Ag2Cu5Pd2 (C2/m, monoclinic)
functional: r2SCAN meta-GGA
theoretical band gap: 0.00 eV

CsMg2P3O10 (Pbcn)
functional: HSE06 hybrid DFT
theoretical band gap: 6.85 eV

Cu2F9Rb3Zn (P-3m1, trigonal)
functional: HSE06 hybrid DFT
theoretical band gap: 3.22 eV

Tl2F5 (C2/c)
functional: HSE06 hybrid DFT
theoretical band gap: 0.00 eV